DFT results

formula & space group & system & functional & remark & tungsten-183 isotropic HFCC [MHz] \\
\hline
HZO & Pc, No. 7 & V$_{Zr}$–W$_{Hf}$, polar orthorhombic phase, Hf and Zr in alternate (001) planes, charge -3, spin 1/2, about C1 symmetry, nucleus: W with 7 O at 1.77 to 2.50 Å, part of the defect and with the most spin & HSE06 & transition-metal guests' couplings missed their lab check; much of the isotropic part may be the PAW potential's error; the PAW potential made test molecules' isotropic parts too large; the orbital term is left out, and may be large; the isotropic part lacks core polarization; in a test radical the isotropic part was over 25% off the all-electron value & -162 \\